First-principles data

PET-OMat-S (machine-learned potential) run on ReTa (Cmmm), +1% uniaxial strain along [010], other dimensions held (remark: without LO-TO splitting) finished: highest phonon wavenumber at q = 0 (without LO–TO splitting) = 191 cm⁻¹
PBE run on Zn3S2Te (I-4m2), -3% biaxial strain in the (001) plane (remark: without LO-TO splitting) finished: highest phonon wavenumber at q = 0 (without LO–TO splitting) = 306 cm⁻¹
SevenNet-0 (machine-learned potential) run on Mg2Mn3AlTe8 (R-3m) (remark: without LO-TO splitting) finished: highest phonon wavenumber at q = 0 (without LO–TO splitting) = 251 cm⁻¹
PET-OMat-S (machine-learned potential) run on PdPtSi (F4̄3m) (remark: without LO-TO splitting) finished: highest phonon wavenumber at q = 0 (without LO–TO splitting) = 309 cm⁻¹
r2SCAN run on rock-salt tantalum nitride (remark: without LO-TO splitting) finished: highest phonon wavenumber at q = 0 (without LO–TO splitting) = 376 cm⁻¹
PET-OMat-S (machine-learned potential) run on As₃Cd₂Cs₅ (I4/mmm) (remark: without LO-TO splitting) finished: highest phonon wavenumber at q = 0 (without LO–TO splitting) = 127 cm⁻¹
CHGNet 0.3.0 (machine-learned potential) run on CdLi₂P₂Zn (P4̄m2), -1% uniaxial strain along [100] (remark: without LO-TO splitting) finished: highest phonon wavenumber at q = 0 (without LO–TO splitting) = 314 cm⁻¹
rev-vdW-DF2 run on MgS₂Sn (P4mm) (remark: without LO-TO splitting) finished: highest phonon wavenumber at q = 0 (without LO–TO splitting) = 366 cm⁻¹
PET-OMat-S (machine-learned potential) run on TaNbC2 (P-6m2), +0.8% biaxial strain in the (0001) plane (remark: without LO-TO splitting) finished: highest phonon wavenumber at q = 0 (without LO–TO splitting) = 655 cm⁻¹
PET-OMAD-S (machine-learned potential) run on AlHf₃NbSi₃ (Pm) (remark: without LO-TO splitting) finished: highest phonon wavenumber at q = 0 (without LO–TO splitting) = 430 cm⁻¹
PET-OMAD-S (machine-learned potential) run on Al₄GaN₆Sc (P3m1) (remark: without LO-TO splitting) finished: highest phonon wavenumber at q = 0 (without LO–TO splitting) = 810 cm⁻¹
rev-vdW-DF2 run on molybdenum monoarsenide (I4₁md), on the lattice of TaAs (remark: without LO-TO splitting) finished: highest phonon wavenumber at q = 0 (without LO–TO splitting) = 246 cm⁻¹